Calculated properties

rev-vdW-DF2//r²SCAN+rVV10 gives the etch step (*O)3Si(OCH3) + H2O(g) → (*O)3Si(OH) + CH3OH(g) (H2O replacing OCH3) on (101) face of α-cristobalite SiO2 carrying 4.9 OCH3 per nm² (cell area 1.63 nm²) (remark: r2SCAN+rVV10 missed its lab check on barriers) an activation barrier (from the adsorbed state) of 1.43 eV, a transition-state energy (relative to the separated reactants) of 1.01 eV and a reverse barrier (from the adsorbed products) of 1.22 eV.
r²SCAN+rVV10 predicts that the reaction AlCl2* → AlCl* + Cl* (decomposition of an adsorbed fragment; the group's Cl moves to a surface Ge atom that is bonded to its site, and its Al atom bonds to a surface Ge atom that is two bonds from its site) at neighbouring atoms of two dimers in one row (Ge-AlCl2 and Ge-Cl) on otherwise clean Ge(001)-2×1 (2.56 nm² cell) (remark: this method missed its lab check on barriers; a higher saddle may lie on the way; a state with two lone dangling bonds may have a lower, spin-polarized form; the surface rearranged as it relaxed) has an activation barrier of 1.15 eV and a reverse barrier of 0.24 eV.
HSE06-D3(BJ)//r²SCAN+rVV10 predicts that the etch step SF6(g) → 4 F (each on 1 Si) + SF2 (on 1 C) (SF6 breaking its S-F bond) on bare (11-20)-oriented 4H-SiC (1.07 nm² supercell) (remark: not checked against measurements; a spin crossing wasn't calculated) has an activation barrier (from the adsorbed state) of 0.47 eV, a transition-state energy (relative to the separated reactants) of 0.16 eV and an overall barrier (largest rise from any state to a later one) of 0.47 eV.
r²SCAN on r²SCAN+rVV10 geometries gives the reaction Si-CH3 + CH3OH → Si-OCH3 + CH4 of one molecule with one Si-CH3 bond in organosilicate glass (SiCOH) with one methyl group to three Si (modelled as Si30C10O55H30) (at the bond with the lowest transition state found) (remark: barely checked against measurements; the glass is a bond-switching model; probably about 0.2 eV too low, to judge by coupled cluster on molecules) an activation barrier (from the molecule's lowest state beside the bond) of 1.79 eV.
HSE06-D3(BJ)//r²SCAN+rVV10 gives the etch step F2(g) → F (on a further Ge and a further Si) + F (on the site's neighbour Si), with the surface's Ge-Si parted (the first reaction of F2 near the Ge-Si back bond of (*Ge)(*Si)(*SiF)GeF) on (2×1) Si0.5Ge0.5(100) with one fluorine atom chemisorbed on each atom of the surface dimers (at a site with one Ge that starts bonded to F at 1.75, Si at 2.40, Si at 2.47 and Ge at 2.44 Å, 1.22 nm² cell) (remark: r2SCAN+rVV10 missed its lab check on barriers; another bond may react more easily; one random arrangement of the alloy; the saddle may be that of another motion) an activation barrier (from the adsorbed state) of -0.03 eV, a transition-state energy (relative to the separated reactants) of -0.03 eV, a reverse barrier of 6.34 eV and an overall barrier (largest rise from any state to a later one) of 0.00 eV.
r²SCAN+rVV10 gives the etch step (*N)2SiCl2 + HCl(g) → (*N)SiCl3 + *NH (HCl breaking the Si-N back bond; once the site has reacted with 1 HCl; the site also has a dative bond to *NH2) on β-Si3N4(0001) with 6.0 Cl and 6.0 NH per nm² (1.50 nm² cell) (remark: this method missed its lab check on barriers; a barrierless path may exist; a higher saddle may lie on the way; includes the relief of any strain from the step before; other bonds change too; the saddle covers only a later part of the step) an activation barrier (from the start of the path) of 4.16 eV and a transition-state energy (relative to the separated reactants) of 2.04 eV.
r²SCAN+rVV10 predicts that the etch step *RuF4 + *F → RuF5(g) (the Ru is an adatom, and takes F from the terrace) on Ru(10-10) with a terrace F coverage of 1.1 nm⁻² (0.92 nm² supercell) (remark: not checked against measurements; its electronic state is in doubt; other bonds change too; r2SCAN+rVV10's magnetism here may be an artefact) has an activation barrier (from the start of the path) of 1.07 eV and a reverse barrier (from the adsorbed products) of 0.95 eV.
HSE06-D3(BJ)//r²SCAN+rVV10 with a CCSD(T) cluster correction gives the etch step (*O)2(*SiCl)SiCl + Cl(g) → (*O)2SiCl2 + *SiCl• (Cl• breaking the Si-Si dimer bond; O inserted in two of its back bonds) on Si(100)-(2×1), with one Cl on each dimer atom (1.18 nm² cell) (remark: this method missed its lab check on barriers; a lower path may exist; its electronic state is in doubt; semilocal DFT tends to lower or remove radicals' barriers) an activation barrier (from the adsorbed state) of 0.77 eV and a reverse barrier of 2.51 eV.
RPBE//r²SCAN+rVV10 predicts that the ligand transfer F* + HCl → Cl* + HF, which hands Cl to a top Sn atom (originally bonded to 5 O and 1 F) on fluorinated rutile SnO2(110), with 9.3 F per nm² (1.29 nm² cell) (remark: r2SCAN+rVV10 missed its lab check on barriers; sensitive to the slab's thickness) has an activation barrier (from the adsorbed state) of 1.11 eV, a transition-state energy (relative to the separated reactants) of 1.14 eV, a reverse barrier (from the adsorbed products) of 1.19 eV and an overall barrier (largest rise from any state to a later one, desorption included) of 1.14 eV.
r²SCAN+rVV10 predicts that the etch step CCl4(g) → CCl3 (near the surface, with no covalent bond to it) + Cl (on 1 Zn), where the CCl3 is held as a cation (CCl4 breaking its C-Cl bond) on clean zb ZnS(110) slab (1.22 nm² supercell) (remark: not checked against measurements; the saddle may be that of another motion) has an activation barrier (from the adsorbed state) of 0.98 eV, a transition-state energy (relative to the separated reactants) of 0.47 eV, a reverse barrier of 0.05 eV and an overall barrier (largest rise from any state to a later one) of 0.98 eV.
rev-vdW-DF2//r²SCAN+rVV10 predicts that the reaction O-H* + InCl3 → O-InCl2* + HCl (first ligand exchange) on hydroxylated wurtzite ZnO(0001) bearing 5.6 bridging OH groups per nm² (cell area 1.08 nm²) (remark: r2SCAN+rVV10 missed its lab check on barriers; the polar slab has an unscreened field; the saddle may be that of another motion) has an activation barrier (from an intermediate) of 2.16 eV, a transition-state energy (relative to the separated reactants) of -1.17 eV, a reverse barrier (from an intermediate) of 1.02 eV and an overall barrier (largest rise from any state to a later one, desorption included) of 2.49 eV.